DFT results

free-standing HfO2 slab (parent phase: monoclinic P21/c, orientation: (-111), cation layers: 5), H2O uptake: 6 per 44 Å² per face by r2SCAN+rVV10 (remark: not checked against measurements) => avg. M–OH bond length (surface OH, bound to 2 cations) 2.20 Å, mean QTAIM charge of surface OH with 2 nearest-neighbour cations -0.69 e, avg. Bader charge of surface H2O (no cation bonds) 0.00 e, average M–H2O bond length for surface H2O coordinated to 1 cation 2.30 Å, average q_Bader of surface H2O bound to 1 cation -0.01 e
free-standing Hf0.5Zr0.5O2 slab (parent phase: monoclinic P21/c, orientation: (-111), cation layers: 3), alternating Hf and Zr planes, 4 H2O adsorbed per 44 Å² cell on each surface by r2SCAN+rVV10 (remark: not checked against measurements) => avg. M–OH bond length (surface OH, bound to 2 cations) 2.18 Å, mean QTAIM charge of surface OH with 2 nearest-neighbour cations -0.69 e, avg. Bader charge of surface H2O (no cation bonds) -0.01 e, average M–H2O bond length for surface H2O coordinated to 1 cation 2.33 Å, average q_Bader of surface H2O bound to 1 cation 0.01 e
free-standing (101) slab of tetragonal (P42/nmc) ZrO2 with 5 cation layers, indexed with a = 3.6 Å, b = 3.6 Å, c = 5.2 Å, coverage of 3 H2O per 45 Å² on each surface by r2SCAN+rVV10 (remark: not checked against measurements) => avg. M–OH bond length (surface OH, bound to 2 cations) 2.23 Å, mean QTAIM charge of surface OH with 2 nearest-neighbour cations -0.72 e, avg. M–OH bond length (surface OH, bound to 3 cations) 2.34 Å, mean QTAIM charge of surface OH with 3 nearest-neighbour cations -0.71 e, average M–H2O bond length for surface H2O coordinated to 1 cation 2.38 Å, average q_Bader of surface H2O bound to 1 cation -0.01 e